crystal, case, theory, remark, lower bound on the transition state's imaginary frequency [cm-1]
"hydroxylated rutile SnO2(110), with 4.7 terminal OH and 4.7 bridging OH per nm²", "etch step *Sn + *OH + HBr(g) → *Sn-Br + H2O(g) (HBr turning OH into H2O), 1.29 nm² surface cell", r²SCAN+rVV10, sensitive to the slab's thickness; the saddle covers only a later part of the step; so low a frequency is only rough, 115
α-cristobalite SiO2(101) with 4.9 single silanols per nm², "reaction O-SiHCl2* + H2O → O-SiCl2(OH)* + H2 (co-reactant's ligand exchange; following O-H* + SiHCl3 → O-SiHCl2* + HCl; the grafted Si is bonded to one O of the surface), 1.63 nm² cell", r²SCAN+rVV10, -, 645
"hydroxylated monoclinic ZrO2(-111), with 4.5 bridging OH per nm²", "reaction O-H* + Ta(NMe2)5 → O-Ta(NMe2)4* + HNMe2 (first ligand exchange), 1.33 nm² cell", r²SCAN+rVV10, so low a frequency is only rough, 57
"hydroxylated α-Al2O3(0001), with 15.3 bridging OH per nm²", "reaction O-Si(OEt)3* + H2O → O-Si(OH)(OEt)2* + EtOH (co-reactant's ligand exchange; following O-H* + Si(OEt)4 → O-Si(OEt)3* + EtOH; the grafted Si is bonded to one O of the surface), 1.37 nm² cell", r²SCAN+rVV10, so low a frequency is only rough, 138
β-Si3N4(0001) functionalized with 6.0 NH2 and 6.0 NH per square nanometer, "reaction N-H* + N-B(NH2)2* → (N)2B(NH2)* + NH3 (condensation; following N-H* + BCl3 → N-BCl2* + HCl and then N-BCl2* + NH3 → N-BCl(NH2)* + HCl and then N-BCl(NH2)* + NH3 → N-B(NH2)2* + HCl; the grafted B is bonded to one NH of the surface), 1.50 nm² supercell", r²SCAN+rVV10, the saddle covers only part of the step; so low a frequency is only rough, 89
fluorine-passivated Si0.5Ge0.5(100)-2×1 surface with a single F bonded to every dimer atom, "etch step F2(g) → F (on a further Ge) + F (on the site's neighbour Si and a further Ge), with the surface's Si-Ge parted (the first reaction of F2 near the Si-Si back bond of (*Si)2SiF2; once the site has reacted with 1 F2), near the site: one Si that starts bonded to Si at 2.33, Ge at 2.39, Ge at 2.39 and Ge at 2.40 Å, 1.22 nm² cell", r²SCAN+rVV10, one random arrangement of the alloy; so low a frequency is only rough, 113
"ZB ZnS(110) with H2S at one per top Zn site, one in three dissociated to SH and H", "etch step *Zn + *SH + HF(g) + HF(g) → *Zn-F + HF(g) + H2S(g) (HF turning SH into H2S, with a second HF as the proton's relay), 1.22 nm² surface cell", r²SCAN+rVV10, the reference surface relaxed to a lower form; the saddle covers only part of the step, 33